Simulation summary

1. WMo4 (C2/m, #12): DFT (r2SCAN) resistivity times mean free path along worst axis 7.76 ×10⁻¹⁶ Ω m²